When one impact of a neutral 50 eV Ar atom on bare Si(100), with buckled dimers (p(2×2)) (incident at 75° from the normal, on a line that passes 0.90 Å from Si at the top and 1.96 Å from Si 0.7 Å below the top, slab at 0 K, at the moment of the greatest force on the projectile) is calculated with r²SCAN molecular dynamics (remark: one trajectory, not a mean), the force on the projectile is 29.6 eV/Å, the distance from the projectile to the nearest Si atom is 1.58 Å, the depth of the projectile (below the host's highest atom, negative above it) is -1.25 Å and the kinetic energy of the projectile is 37.75 eV.